First-principles data

compound	symmetry	case	theory	remark	γ_surf [J/m^2]
BaAg2Te2 (201)	Pnma	-	r2SCAN+rVV10	may be polar	0.60
SrIF5	Cm	(010) surface	r2SCAN meta-GGA	-	0.65
Y4CoGa3W4O24 (100)	P1	no spin	r2SCAN+rVV10	-	1.38
RuIr2 (10-10)	P63/mmc	-	r2SCAN+rVV10	-	3.26